compound, space group, system, theory, formation energy [eV]
Zr3CN, R3c, "neutral N vacancy, 30-atom cell, from the pure elements", DFT-PBEsol, 3.9